DFT results

GeH3Br [Cmc21, no. 36] by rVV10 → formation energy from the elements -0.17 eV atom⁻¹
Ag2CdSnSe3Te [Cm, no. 8] by GGA-PBEsol → formation energy from the elements -0.25 eV atom⁻¹
WMoCr2C2 [Pm, no. 6] by RPA@r2SCAN → formation energy from the elements -0.10 eV atom⁻¹
TiFe2Zn [P4/mmm, no. 123], with the lattice vectors of TiFe2Cd by r²SCAN (remark: doubtful) → DOS within ~0.2 eV of E_F 0.695 states/eV per atom, average Fermi velocity 2.911 10⁵ m/s, spin polarization near the Fermi level -40.86 %, max. atomic spin moment m_s 2.916 μ_B